We ran optB88-vdW on orthorhombic W₅Mo(010) (space group Cmmm, orthorhombic) (d_slab = 4.5 Å) (remark: doubtful: it includes the strain energy of another functional's geometry) and found that its E_surf is 3.22 J/m2.

We ran PET-MAD-S 1.6 (machine-learned potential) on the (11-20) surface of GaAl2As3 (space group P3m1) (6.0 Å film) and found that its E_surf is 0.84 J/m2.

When tetragonal In₂BP₂As(100) (space group I-4m2, tetragonal) (d_slab = 5.7 Å) is calculated with GGA-PBEsol, the E_surf is 0.61 J/m2.

When cubic CuGaAl(110) (space group F-43m, cubic) (d_slab = 10.1 Å) is calculated with PBE+D4 (remark: doubtful: it includes the strain energy of another functional's geometry), the E_surf is 1.46 J/m2.

We ran DFT-LDA on tetragonal gallium antimonide(100) (space group I-4m2, tetragonal) (d_slab = 16.3 Å) (remark: doubtful: it includes the strain energy of another functional's geometry) and found that its E_surf is 0.55 J/m2.

When θ-tantalum nitride(11-20) (space group P-6m2, hexagonal) (d_slab = 5.9 Å) is calculated with GGA-PBE, the E_surf is 3.00 J/m2.

When rock-salt lutetium bismuthide(001) (space group Fm-3m, cubic) (d_slab = 12.3 Å) is calculated with WC (remark: doubtful: it includes the strain energy of another functional's geometry), the E_surf is 0.63 J/m2.

When orthorhombic aluminum antimonide(110) (space group Cmcm, orthorhombic) (d_slab = 8.4 Å) is calculated with GGA-PBEsol, the E_surf is 0.49 J/m2.

When trigonal GaAlN₂(11-20) (space group P3m1, trigonal) (d_slab = 4.8 Å) is calculated with DFT-LDA (remark: doubtful: it includes the strain energy of another functional's geometry), the E_surf is 2.47 J/m2.

We ran DFT-LDA on monoclinic TiPdSi₂(010) (space group P2₁/m, monoclinic) (d_slab = 7.0 Å) (remark: doubtful: it includes the strain energy of another functional's geometry) and found that its E_surf is 1.78 J/m2.

When the (001) surface of BaLa2HfO6 (space group P21/c) (13.1 Å film) is calculated with SevenNet-l3i5+D3(BJ) (machine-learned potential), the E_surf is 1.20 J/m2.

We ran GGA-PBEsol on the (11-20) surface of InGaSbBi (space group R3m) (9.1 Å film) and found that its E_surf is 0.36 J/m2.

We ran GGA-PBE on trigonal CuNiTe₂(10-10) (space group P-3m1, trigonal) (d_slab = 7.2 Å) and found that its E_surf is 0.37 J/m2.

We ran PET-MAD-S 1.6 (machine-learned potential) on ε-dititanium nitride(100) (d_slab = 12.4 Å) and found that its E_surf is 2.97 J/m2.

We ran r²SCAN on tetragonal Cs₂PdI₆(100) (space group I4/mmm, tetragonal) (d_slab = 13.8 Å) and found that its E_surf is 0.13 J/m2.

When the (010) surface of Te2GeO6 (space group P21/c) (13.7 Å film) is calculated with PBEsol+D3(BJ) (remark: doubtful: it includes the strain energy of another functional's geometry), the E_surf is 1.01 J/m2.

When the (110) surface of Al (space group Fm-3m) (5.7 Å film) is calculated with vdW-DF-cx, the E_surf is 1.17 J/m2. When Al (Fm-3m) is measured, the mean surface energy is 0.98 J/m².

We ran r²SCAN on trigonal TiSnSe(11-20) (space group P3m1, trigonal) (d_slab = 5.0 Å) and found that its E_surf is 0.51 J/m2.

We ran GGA-PBEsol on the (010) surface of Hf3Zr2C5 (space group Immm) (4.6 Å film) and found that its E_surf is 2.01 J/m2.

We ran GGA-PBEsol on zinc-blende copper(I) chloride(110) (space group F-43m, cubic) (d_slab = 11.2 Å) and found that its E_surf is -0.10 J/m2.

When the (100) surface of anatase TiO2 (space group I41/amd) (5.7 Å film) is calculated with SevenNet-0 (machine-learned potential), the E_surf is 0.58 J/m2. As measured, TiO2 (anatase, I41/amd) has a mean surface energy of 0.7 J/m².

When scheelite-type hafnium germanate(001) (d_slab = 10.5 Å) is calculated with GGA-PBEsol, the E_surf is 1.18 J/m2.

We ran DFT-LDA on rutile chromium dioxide(100) (d_slab = 4.4 Å) (remark: doubtful: it includes the strain energy of another functional's geometry) and found that its E_surf is 1.45 J/m2.

When tetragonal gallium phosphate(100) (space group I-4, tetragonal) (d_slab = 9.9 Å) is calculated with PW91 (remark: doubtful: it includes the strain energy of another functional's geometry), the E_surf is 0.83 J/m2.